DFT results

Formula, Case, Theory, Remark, Binding energy per atom against isolated adatoms (positive if bound) [eV], Energy to detach one atom as an isolated adatom [eV]
"Cu_3 on F-terminated TiN(111), F filling every site of the next N layer", "lowest form found, unreacted with the surface", RPBE, the same calculation in r2SCAN+rVV10 missed its lab check; the intact adatom is only metastable; a cluster changed between flat and heaped in this method; an idealized termination, 1.20, 1.53